Computed values

LAK + Landauer transport gives silicon at a Σ3 (110) twist grain boundary in body-centered cubic molybdenum (taking the place of molybdenum atoms, 1.19 solute atoms per square nanometre) (remark: the same calculation in r2SCAN missed its lab check on pure metals' clean boundaries; may not be converged) a solute-induced increase in specific grain boundary resistance of 0.138 fΩ m², a specific resistance of 0.930 fΩ m², an average reflection probability R of 50.8 % and an areal Landauer conductance of 0.5467 ×10¹⁵ S/m².

r²SCAN + Landauer transport gives B at the Σ3 (112) symmetric tilt boundary with a [1-10] tilt axis in fcc rhodium (solute in interstitial positions, 5.65 per nm² of boundary area) (remark: this method missed its lab check on pure metals' clean boundaries; the functionals differ widely on the added resistance; may not be converged) a solute-induced increase in specific grain boundary resistance of 0.014 fΩ m², a specific resistance of 0.382 fΩ m², an average reflection probability R of 46.9 % and an areal Landauer conductance of 1.228 ×10¹⁵ S/m².